{"formula": "NbRh", "sg": "P4/mmm", "case": "r2SCAN-relaxed structure", "xc": "r²SCAN with spin–orbit coupling + Boltzmann transport with a constant mean free path", "remark": "not checked against measurements; the lattice has imaginary phonons at 295 K in one or more functionals", "transverse orbital magnetoresistance Δρ/ρ (averaged over three axes, with field times mean free path at 100 T nm) [%]": 0.39, "transverse orbital magnetoresistance Δρ/ρ (averaged over three axes, with field times mean free path at 1000 T nm) [%]": 13, "longitudinal orbital magnetoresistance Δρ/ρ (averaged over three axes, with field times mean free path at 100 T nm) [%]": 0.14, "longitudinal orbital magnetoresistance Δρ/ρ (averaged over three axes, with field times mean free path at 1000 T nm) [%]": 5.7}
{"formula": "loss of one H atom from adsorbed SiHI to the Co/Si-terminated CoSi(100) surface, leaving SiI* and H*", "xc": "harmonic transition-state theory on RPBE//rev-vdW-DF2", "log10 of the backward rate constant in s⁻¹ (300 °C, per site at unit coverages)": 12.6}
{"formula": "Si nitride Si-N scission by HF (SiF3-NHSiH3 cluster, aqueous phase)", "case": "3 extra explicit H2O, [etchant] = 1 M, associative pathway", "xc": "LC-ωPBE-D3(BJ)/SMD//B3LYP-D4", "remark": "this method missed its lab check; ωB97M-V's Si-N barriers are far below those from measured etch rates", "Gibbs energy barrier at 25 °C (largest rise from the reactants or any minimum reached first) [kJ/mol]": 47.4, "log10 of the Eyring rate per bond in s⁻¹ (25 °C, 1 mol/L of etchant)": 4.5}
{"formula": "clean α-Al2O3(0001) surface", "case": "ordered monolayer of the carboxylic acid C19H38O2 (R-COOH → RCOO* + H*, R = octadecyl, H* on a surface anion)", "xc": "optB88-vdW on rev-vdW-DF2 geometries", "remark": "this kind of calculation missed its lab check; at one density or more, a surface atom has sunk, which raises the work function, and another form may be as low", "packing density with the lowest energy per molecule (out of 2.56, 3.41 and 5.11) [molecules/nm²]": 3.41}
{"formula": "a-SiO2 with a surface OH coverage of 4.1 per nm²", "case": "bis(ethylcyclopentadienyl)ruthenium adsorbed on a full inhibitor layer of CF3COOH (bound by CF3COOH + OH* → C2O2F3* + H2O; 3.4 per nm²), 1.45 nm² periodic slab, gas held at 10 Pa", "xc": "transition-state theory on optB88-vdW//r²SCAN+rVV10", "remark": "not checked against measurements; crowded by its periodic images; one patch of a glass that a learned potential made; the slab has a lower form; with estimated vibrations", "log10 of the equilibrium fractional coverage by the intact molecule, ignoring reactions (250 °C)": -5.7}
{"formula": "an isolated pair of neutral Sr and Pb atoms", "case": "lowest electronic state found, classical scattering by the repulsive part of the potential, by centre-of-mass energy", "xc": "scalar-relativistic ωB97M-V", "remark": "not checked against measurements", "momentum-transfer cross section (at 100 eV) [Å²]": 5.80, "momentum-transfer cross section (at 300 eV) [Å²]": 3.62, "momentum-transfer cross section (at 1000 eV) [Å²]": 2.05, "momentum-transfer cross section (at 3000 eV) [Å²]": 1.12}
{"formula": "adsorbate-free Cu2O(111)", "case": "ordered monolayer of the amine C10H6F17N (R-NH2 → RNH2*, R = 1H,1H,2H,2H-perfluorodecyl)", "xc": "rev-vdW-DF2", "remark": "not checked against measurements; a non-stoichiometric surface may be more stable; a small difference, which magnifies errors; at one density or more, includes a rearrangement of the surface", "reaction energy per added molecule (on going from 2.15 to 3.23 per nm², negative if favourable) [eV]": -2.4}
{"formula": "amorphous Ta2O5 with 4.7 OH per nm²", "case": "MoO2Cl2 adsorbed on a full inhibitor layer of trimethoxy(propyl)silane (bound by Si(nPr)(OMe)3 + H* → SiC5H13O2* + CH4O; 1.6 per nm²), less one molecule per cell,, 1.27 nm² cell", "xc": "transition-state theory on HSE06-D3(BJ)//r²SCAN+rVV10", "remark": "not checked against measurements; one patch of a glass that a learned potential made; the slab has a lower form; with estimated vibrations", "Arrhenius activation energy of molecular desorption (400 °C) [eV]": 1.29, "log10 of the rate constant of molecular desorption in s⁻¹ (250 °C)": 5.4, "log10 of the rate constant of molecular desorption in s⁻¹ (400 °C)": 8.1, "log10 of the rate constant of molecular desorption in s⁻¹ (550 °C)": 9.9}
{"formula": "zinc blende ZnSe", "sg": "F-43m", "case": "substitutional tin impurity at the zinc site, using elemental reference phases for the atomic chemical potentials", "xc": "r²SCAN with HSE06 band edges", "remark": "not checked against measurements", "formation energy with Fermi level in mid gap [eV]": 2.12, "most stable charge with Fermi level in mid gap [e]": 1}
{"formula": "clean W(110)", "case": "reaction Si(nPr)Cl3 → SiC3H7Cl* + Cl* + Cl* (in which further bonds part too; Si(nPr)Cl3 = trichloro(propyl)silane), cell footprint 1.13 nm²", "xc": "r²SCAN+rVV10", "Si-Cl distance at the transition state (a bond that the reaction breaks) [Å]": 2.09, "lower bound on the transition state's imaginary frequency [cm-1]": 137}
{"formula": "a-HfO2 with a surface OH coverage of 6.7 per nm²", "case": "(cyclopentadienyl)tris(dimethylamido)hafnium adsorbed on a full inhibitor layer of hexanethiol (bound by HexSH + OH* → C6H13S* + H2O; 4.2 per nm²), 1.19 nm² periodic slab, gas held at 10 Pa", "xc": "transition-state theory on rev-vdW-DF2//r²SCAN+rVV10", "remark": "not checked against measurements; one patch of a glass that a learned potential made; with estimated vibrations", "log10 of the equilibrium fractional coverage by the intact molecule, ignoring reactions (250 °C)": -9.9}
{"formula": "amorphous indium gallium zinc oxide with an atomic ratio of In:Ga:Zn = 1:2:1", "case": "O atom (neighbours Ga at 1.86 Å (which has 3 O), Ga at 1.99 Å (6 O), In at 2.11 Å (6 O), In at 2.57 Å (5 O); 2.87 Å from the defect) at an O vacancy holding one H (charge 0; as H on metal; the missing O was bonded to 2 Ga and 1 Zn; nearest metals Ga at 1.6 Å, Zn at 2.1 Å, Ga at 2.3 Å, Ga at 3.1 Å and Zn at 3.1 Å)", "xc": "LAK on r²SCAN geometries", "remark": "a learned potential made the glass; this form is never the stable one in HSE06", "net s spin on the atom (in its PAW sphere) [electrons]": 0.005, "net p spin on the atom (in its PAW sphere) [electrons]": 0.060}
{"formula": "gaseous CuHCl", "case": "name: chlorohydridocopper", "xc": "PBE0-D3(BJ)//ωB97X-D3(BJ)", "remark": "not checked against measurements; the double hybrid and the other functionals disagree", "vertical electron affinity [eV]": 3.34, "adiabatic electron affinity [eV]": 3.33, "anion vertical detachment energy [eV]": 3.39}
{"formula": "amorphous InGaZnO4 surface at a coverage of 6.9 OH per nm²", "case": "F atom (in F6Mo; bonded to Mo, and to In of the surface; one of 2 alike) of reacted MoF6 (turned into F6MoO (with O from the slab, on In and Zn)), coverage = 0.86/nm2", "xc": "PBEsol ΔSCF on r²SCAN+rVV10 geometries", "remark": "not checked against measurements; one small patch, and a learned potential made the glass; the surface is metastable, as it has a lower form; other products may be lower", "core-level F 1s binding-energy shift (relative to F bonded to Mo in gaseous MoF6) [eV]": -3.57}
{"formula": "aqueous cleavage of the Si-Si bond of SiH2-SiH2 in the ring SiH2(SiH2)4 (a cluster model of amorphous silicon) by F⁻", "case": "3 extra explicit H2O, [etchant] = 1 M, associative pathway", "xc": "LC-ωPBE-D3(BJ)/SMD//B3LYP-D4", "remark": "this method missed its lab check", "Gibbs energy barrier at 25 °C (largest rise from the reactants or any minimum reached first) [kJ/mol]": 99.0, "log10 of the Eyring rate per bond in s⁻¹ (25 °C, 1 mol/L of etchant)": -4.6}
{"formula": "gas-phase dipolar dissociation e⁻ + PbH → Pb⁺ + H⁻ + e⁻", "xc": "PBE0-D3(BJ)//ωB97X-D3(BJ)", "remark": "not checked against measurements", "thermochemical threshold energy at 0 K [eV]": 8.34}
{"formula": "the reaction Ti(N(CH3)2)3(Cp)* + H* → Ti(N(CH3)2)2(Cp)* + HN(CH3)2* on Al-terminated Al3Ti(110)", "xc": "harmonic transition-state theory on optB88-vdW//rev-vdW-DF2", "remark": "the same calculation in rev-vdW-DF2 missed its lab check on barriers; a lower path, on which other bonds change too, may exist; only an estimate, as no saddle converged", "log10 of the forward rate constant in s⁻¹ (200 °C, per site at unit coverages)": -2.5, "log10 of the forward rate constant in s⁻¹ (300 °C, per site at unit coverages)": 0.2, "log10 of the forward rate constant in s⁻¹ (400 °C, per site at unit coverages)": 2.1, "log10 of the backward rate constant in s⁻¹ (300 °C, per site at unit coverages)": -8.7}
{"formula": "Os", "sg": "P63/mmc", "case": "free-standing 1.16 nm diameter [10-10] nanowire, 36 atoms per repeat, 300 K, current along the wire", "xc": "PBEsol on rescaled r²SCAN geometries", "remark": "not checked against measurements; functionals differ widely on its moments", "ballistic conductance [G₀]": 9.45, "ballistic conductance per cross-sectional area [×10¹⁵ S/m²]": 0.692, "ratio to the bulk's ballistic conductance per area": 0.609, "ratio to the bulk's conductivity (at the same constant relaxation time)": 0.164}
{"formula": "bimolecular oxidative-addition reaction between IrCl(CO)3(g) and HCl(g) producing IrHCl2(CO)3(g)", "xc": "r²SCAN-D4//ωB97X-D3(BJ)", "remark": "the same calculation in ωB97M-V missed its lab check on transition metals' reaction enthalpies; the path may end in a higher isomer of the product", "reaction enthalpy at 298 K [kJ/mol]": -24.4}
{"formula": "SiC", "sg": "F-43m", "case": "Si-on-C antisite at the Si core of a Lomer dislocation, Burgers vector 1/2⟨110⟩, line along ⟨110⟩, glide plane (001), core structure: 5/7 ring, one defect per 12.3 Å of line", "xc": "dielectric-dependent r²SCAN hybrid on r²SCAN geometries", "remark": "the same calculation in r2SCAN missed its lab check in Si; the crystal between the cell's cores is strongly sheared", "binding energy to the dislocation (positive if they attract, charge 0) [eV]": 4.46}
{"formula": "diamond cubic Si", "sg": "Fd-3m", "case": "germanium on a lattice site neighboring an oxygen interstitial defect, charge 0, C1 but nearly Cs symmetry, local vibrational mode: the 2nd highest of 2, mostly of atoms other than the defect's O", "xc": "r2SCAN", "harmonic wavenumber [cm-1]": 625, "harmonic wavenumber (64-site cell, one k-point) [cm-1]": 630}
{"formula": "180° polarization domain wall on (31-40) in wurtzite-structure CuI", "case": "IDB* domain wall, kink-to-kink distance 3½ cells, elementary step carried by the kinks already present", "xc": "HSE06 on r²SCAN+rVV10 geometries", "remark": "not checked against measurements; a lower form on the path isn't counted", "wall energy [mJ/m²]": 82.8, "barrier for the whole wall to move one step [mJ/m²]": 19.3}
{"formula": "clean Ru(0001)", "case": "reaction HfCp(NMe2)3 → C11H22HfN3* + H* (by C-H scission; HfCp(NMe2)3 = (cyclopentadienyl)tris(dimethylamido)hafnium) at a full inhibitor layer of benzenethiol (bound by PhSH → C6H5* + S* + ½ H2; 1.9 per nm²), less one molecule per cell,, cell footprint 1.57 nm²", "xc": "optB88-vdW//r²SCAN+rVV10", "remark": "not checked against measurements", "transition-state energy (relative to the separated reactants) [eV]": -1.10, "activation barrier (from the adsorbed state) [eV]": 0.71, "shift of the transition-state energy by the inhibitor (inhibited less uninhibited surface, each at its best site) [eV]": 1.07, "reaction energy (from the separated reactants to the adsorbed products) [eV]": -1.85}
{"formula": "ZrO2 + 12.5 at.% Y + 12.5 at.% Nb (cation basis), orthorhombic Pbca, antipolar", "case": "stress-free, Zr24Y4Nb4O64 SQS supercell, one configuration", "xc": "r²SCAN+rVV10", "remark": "not checked against measurements", "energy relative to the polar Pca21 phase [meV per formula unit]": -10.4}
{"formula": "gas-phase reaction [CaEt2]2 → 2 CaEt2", "xc": "a collision-limit estimate on ωB97M-V//PBE0-D3(BJ)", "remark": "not checked against measurements", "log10 of an upper bound on the high-pressure rate constant in s⁻¹ (200 °C)": -6.5, "log10 of an upper bound on the high-pressure rate constant in s⁻¹ (300 °C)": -1.9, "log10 of an upper bound on the high-pressure rate constant in s⁻¹ (400 °C)": 1.3}
{"formula": "reaction WCl5(g) + 3/2 Si3H8(g) → WSi2(s) + 5/2 SiCl2(g) + 6 H2(g)", "xc": "ωB97M(2) with measured sublimation enthalpies and rev-vdW-DF2's formation energy of the solid", "remark": "the same calculation in ωB97M-V missed its lab check", "reaction enthalpy at 298 K [eV]": -1.68}
{"formula": "aqueous cleavage of the Si-N bond of SiCl(OH)2-NHSiH3 (a cluster model of nitride with leftover Cl) by OH⁻", "case": "3 extra explicit H2O, [etchant] = 1 M, associative pathway", "xc": "r²SCAN-D4/SMD//B3LYP-D4", "remark": "this method missed its lab check; the change with temperature is unreliable; a lower path may exist; ωB97M-V's Si-N barriers are far below those from measured etch rates", "log10 of the Eyring rate per bond in s⁻¹ (80 °C, 1 mol/L of etchant)": 3.5}
{"formula": "surface decomposition of CH2C(CH)N* to CH2CCH* + N* on the Al termination of θ-CuAl2(001)", "xc": "harmonic transition-state theory on optB88-vdW//rev-vdW-DF2", "remark": "the same calculation in rev-vdW-DF2 missed its lab check on barriers", "log10 of the backward rate constant in s⁻¹ (300 °C, per site at unit coverages)": -4.3}
{"formula": "Hf3Cu4Si4", "sg": "Immm", "case": "r2SCAN-relaxed structure, a < b < c", "xc": "PBEsol + Boltzmann transport with a constant mean free path", "remark": "the same calculation in r2SCAN missed its lab check", "apparent carrier density from the size of the mean Hall coefficient at 295 K [×10²² cm⁻³]": 2.53, "Hall mobility at 295 K per nm of mean free path [cm²/(V s)]": 1.42}
{"formula": "an isolated pair of neutral Ar and Br atoms", "case": "lowest electronic state found, positive if the Br end is positive", "xc": "scalar-relativistic r²SCAN", "dipole moment (0.5 Å apart) [D]": 0.23, "dipole moment (0.6 Å apart) [D]": 0.26, "dipole moment (0.7 Å apart) [D]": -0.49, "dipole moment (0.8 Å apart) [D]": -0.98, "dipole moment (0.9 Å apart) [D]": -1.05, "dipole moment (1 Å apart) [D]": -1.16}
{"formula": "otherwise H-terminated GaN(0001) with one Sc atom substituted at the nearest equivalent top-layer site not bonded to the reaction site", "case": "reaction NH2* + H* → NH3(g) (recombinative desorption) at two neighbouring top atoms (Ga-NH2 and Ga-H), H on 3 of every 4 surface atoms, 1.05 nm² slab cell", "xc": "transition-state theory on r²SCAN+rVV10", "remark": "this method missed its lab check on barriers; the products lie above the transition state; the surface rearranged as it relaxed", "log10 of the rate constant of crossing the barrier in s⁻¹ (700 °C)": 2.0, "log10 of the rate constant of crossing the barrier in s⁻¹ (900 °C)": 4.0, "log10 of the rate constant of crossing the barrier in s⁻¹ (1100 °C)": 5.4}
{"formula": "clean (-111) face of ZrO2 in the monoclinic phase", "case": "surface Zr atom (bonded to 6 O, and to 2 F of the adsorbate; 0.4 Å below the adsorbate-free surface's top heavy atom) beside reacted XeF2 (split into Xe (on Zr) and 2 × F (on Zr)), coverage = 0.75/nm2", "xc": "PBEsol ΔSCF on r²SCAN+rVV10 geometries", "remark": "its lab check passed, but had no case like this; other products may be lower; less sure for a transition metal in a compound", "core-level Zr 3d5/2 binding-energy shift (relative to the substrate's own line) [eV]": 0.08}